{"compound": "In3ZnZr2", "space_group": "Cmmm", "method": "r2SCAN", "net magnetization [μ_B/atom]": 0.0}
{"compound": "Mn3Co4Si", "space_group": "R-3m", "method": "r2SCAN", "net magnetization [μ_B/atom]": 1.6}
{"compound": "O7OsPr3", "space_group": "Cmcm", "method": "HSE06", "remark": "4f moments left out", "net magnetization [μ_B/atom]": 0.0}
{"compound": "heterosite iron phosphate", "method": "r²SCAN+U", "net magnetization [μ_B/atom]": 0.0}